First-principles data

Formula & System & Functional & Remark & Result \\
\hline
amorphous In-Ga oxide (In:Ga = 2:1) & In atom (bonded to 6 O at 2.08 to 2.45 Å), defect-free, quenched sample 7 & HSE06 on r2SCAN geometries & such values missed their lab check, which had only other elements; a learned potential made the glass & quadrupole coupling C_Q of ¹¹⁵In 181 MHz \\
am-In₂O₃ & In atom (bonded to 6 O; 2.60 Å from the defect) at interstitial H (charge -1; as a hydroxyl; nearest metals In at 2.5 Å, In at 2.6 Å, In at 2.8 Å, In at 2.9 Å and In at 3.3 Å) & HSE06 on r2SCAN geometries & such values missed their lab check, which had only other elements; a learned potential made the glass; it may ionize in a larger cell; metals trap two of the electrons, and in HSE06 such forms are almost never as stable as charge +1 & quadrupole coupling C_Q of ¹¹⁵In -217 MHz \\
amorphous In-Ga oxide (In:Ga = 1:1) & In atom (bonded to 6 O at 2.12 to 2.36 Å), defect-free, quenched sample 6 & DFT-r2SCAN & such values missed their lab check, which had only other elements; a learned potential made the glass & quadrupole coupling C_Q of ¹¹⁵In 236 MHz; field-gradient asymmetry η 0.51 \\
amorphous In-Ga-Zn-O (In:Ga:Zn = 3:1:1) & In atom (bonded to 6 O; 3.11 Å from the defect) at interstitial H (charge -1; as a hydroxyl; nearest metals Ga at 2.5 Å, In at 2.6 Å, In at 2.6 Å, Ga at 2.6 Å and In at 3.1 Å) & LAK on r2SCAN geometries & such values missed their lab check, which had only other elements; a learned potential made the glass; metals trap two of the electrons, and in HSE06 such forms are almost never as stable as charge +1 & quadrupole coupling C_Q of ¹¹⁵In 169 MHz \\
amorphous In-Ga-O with In:Ga = 3:1 & In atom (bonded to 6 O at 2.13 to 2.33 Å) (the higher in coupling of 2 such), defect-free, quenched sample 6 & DFT-r2SCAN & such values missed their lab check, which had only other elements; a learned potential made the glass & quadrupole coupling C_Q of ¹¹⁵In -104 MHz; field-gradient asymmetry η 0.45 \\
amorphous In-Ga-Zn-O (In:Ga:Zn = 10:1:1) & In atom (with a share of the trapped electrons; neighbours O at 2.09, 2.21, 2.32 and 2.38 Å; nearest metal In at 3.03 Å; 2.85 Å from the defect) at interstitial H (charge -1; as a hydroxyl; nearest metals Zn at 2.5 Å, In at 2.6 Å, In at 2.8 Å, In at 2.9 Å and In at 3.3 Å) & DFT-r2SCAN & such values missed their lab check, which had only other elements; a learned potential made the glass; it may ionize in a larger cell; metals trap two of the electrons, and in HSE06 such forms are almost never as stable as charge +1 & quadrupole coupling C_Q of ¹¹⁵In -387 MHz; field-gradient asymmetry η 0.27 \\
amorphous In-Ga oxide (In:Ga = 1:5) & In atom (bonded to 6 O; 2.71 Å from the defect) at interstitial H (charge +1; as a hydroxyl; nearest metals Ga at 2.5 Å, Ga at 2.6 Å, In at 2.7 Å, Ga at 3.2 Å and Ga at 3.4 Å) & LAK on r2SCAN geometries & such values missed their lab check, which had only other elements; a learned potential made the glass; includes a lasting rearrangement of the glass & quadrupole coupling C_Q of ¹¹⁵In 131 MHz \\
amorphous In-Ga-Zn-O (In:Ga:Zn = 3:2:1) & In atom (bonded to 5 O; to 6 O without the defect; 2.24 Å from the defect) at an O vacancy (charge +2; the missing O was bonded to 4 In; nearest metals In at 2.2 Å, In at 2.4 Å, In at 2.5 Å, In at 2.5 Å and In at 3.0 Å) & DFT-r2SCAN & such values missed their lab check, which had only other elements; a learned potential made the glass & quadrupole coupling C_Q of ¹¹⁵In 257 MHz; field-gradient asymmetry η 0.61 \\